Calculated properties

According to PET-MAD-S 1.6 (machine-learned potential), Ta2Nb7 [C2/m] has a lowest zone-center optical phonon frequency (negative if imaginary) of 73.23 cm-1. According to HSE06, orthorhombic Li2SnGeSe2S2 [Fmm2] has a lowest zone-center optical phonon frequency (negative if imaginary) of 52.60 cm-1. According to r2SCAN, kesterite CZTSe has a lowest zone-center optical phonon frequency (negative if imaginary) of 60.95 cm-1. At the MEAM (force field) level, L12 TiPd3 [Pm-3m] (+3% uniaxial strain along [111]) shows a lowest zone-center optical phonon frequency (negative if imaginary) of 121.8 cm-1.